{"compound": "α-cristobalite SiO2(101) with a surface Si–CH3 density of 4.9 nm⁻²", "system": "surface C atom (bonded to 3 H, and to C of the adsorbate; 1.6 Å above the adsorbate-free surface's top heavy atom) beside reacted CO2 (turned into C2H3O2 (with CH3 from the slab, on Si)), areal coverage of 0.61 per square nanometer", "method": "r²SCAN ΔSCF on r²SCAN+rVV10 geometries", "remark": "its lab check passed, but had no case like this; other products may be lower", "C 1s core-level binding energy (CLBE, from the surface's pre-adsorption vacuum level, aligned to one measured peak) [eV]": 290.59}
{"compound": "0.25 ML O(hcp)/Ru(0001)-(2×2)", "system": "C atom (bonded to 4 C) of intact adsorbed tBuCOOH, areal coverage of 0.99 per square nanometer", "method": "RPBE ΔSCF on r²SCAN+rVV10 geometries", "remark": "its lab check passed, but had no case like this; the hole is probably overscreened in this small cell", "binding energy Eb of the carbon 1s level with respect to the Fermi energy after calibration to one experimental line [eV]": 285.66}
{"compound": "dimerized Si(100) (2×1) with a monolayer of H, one on each dimer atom", "system": "C atom (in C3H8N; bonded to 3 H and C) of the adsorbed product of the step Si-H* + Hf(NEtMe)4 → Si-NEtMe* + HfH(NEtMe)3, areal coverage of 0.85 per square nanometer", "method": "PBEsol ΔSCF on r²SCAN+rVV10 geometries", "remark": "the product may have lower forms", "C 1s core-level binding energy (CLBE, from the surface's pre-adsorption vacuum level, aligned to one measured peak) [eV]": 289.48}
{"compound": "hydroxylated α-Al2O3(0001), with 15.3 bridging OH per nm²", "system": "C atom (in C3H7Cl2Si; bonded to 3 H and C) of the adsorbed product of the step O-H* + Si(nPr)Cl3 → O-Si(nPr)Cl2* + HCl, coverage 0.73 per nm²", "method": "PBEsol ΔSCF on r²SCAN+rVV10 geometries", "remark": "its lab check passed, but had no case like this; the product may have lower forms", "C 1s core-level binding energy (CLBE, from the surface's pre-adsorption vacuum level, aligned to one measured peak) [eV]": 289.05}